Q: What does rev-vdW-DF2 give for AlH(CH3)/Al-terminated Al3Ti(110) with an Ti precoverage of 17.9 nm⁻² (supercell area of 1.4 nm²) (remark: the program warned about an electronic state)?
A: The work function change on adsorption is -0.07 eV and the highest harmonic wavenumber of the adsorbate is 2909 cm-1.

Task: estimate the rev-vdW-DF2 result for Al(C2H5)3 adsorbed on Al-terminated γ-TiAl(110) precovered with 8.8 CH3 per nm² (1.37 nm² cell) (remark: the surface itself rearranges; the layer has a lower arrangement that the search missed; the search may have missed a lower arrangement of the layer; may include a further rebuilding of the surface; the layer is metastable).
Answer: work function change on adsorption -0.26 eV and highest harmonic wavenumber of the adsorbate 2986 cm-1

Q: What does rev-vdW-DF2 give for Al(iPr-amd)(CH3) adsorbed on Al-terminated NiAl(100) (iPr-amd: N,N'-diisopropylacetamidinate)?
A: The work function change on adsorption (one adsorbate per 1.49 nm²) is -0.68 eV and the highest harmonic wavenumber of the adsorbate is 3059 cm-1.

Q: What does r²SCAN+rVV10 give for C2H6 adsorbed on the clean Al(111) surface (0.91 intact molecules per nm²)?
A: The work function change on adsorption is -0.08 eV.

Task: estimate the rev-vdW-DF2 result for Ru(CO)4 adsorbed on Ru(0001) precovered with 9.8 H per nm² (1.02 nm² cell) (remark: a ligand is bound by another atom than usual; it may split as it lands).
Answer: work function change on adsorption 0.31 eV

Task: estimate the r²SCAN+rVV10 result for Zr(N(CH3)2)4 on a clean Ti(0001) slab (0.84 intact molecules per nm²) (remark: may include a change of the slab's magnetic state; the slab's magnetism is unchecked; the slab's magnetism is probably much exaggerated; at best metastable, as a reacted form is lower in r2SCAN+rVV10).
Answer: work function change on adsorption -1.07 eV and magnitude of the adsorbate's Hirshfeld spin moment 0.73 μB